First-principles data

Q: What does scalar-relativistic MP2 give for a pair of neutral Li and Se atoms in vacuum (most stable electronic state found, E = 0 for the dissociated atoms) (remark: not checked against measurements)?
A: The two-body interaction energy at 0.8 Å separation is 52.59 eV, the two-body interaction energy at 0.9 Å separation is 34.40 eV, the two-body interaction energy at 1 Å separation is 23.30 eV, the two-body interaction energy at 1.1 Å separation is 15.80 eV, the two-body interaction energy at 1.2 Å separation is 10.40 eV and the two-body interaction energy at 1.3 Å separation is 6.466 eV.

Task: estimate the LAK ΔSCF on r2SCAN geometries result for an added O atom (bonded to 6 Ti at 2.16 to 2.27 Å; 4.3 Å into the electrode from the electrode's outer plane) at O on N's site (4.3 Å into the electrode from the electrode's outer plane) in a stack of monoclinic ZrO2(010) between TiN(001) electrodes with 5.5 more O per nm² (remark: atoms' shifts narrowly missed their lab check; one small model of the interface).
Answer: E_B(O 1s) relative to E_F, calibrated to one measured peak 531.33 eV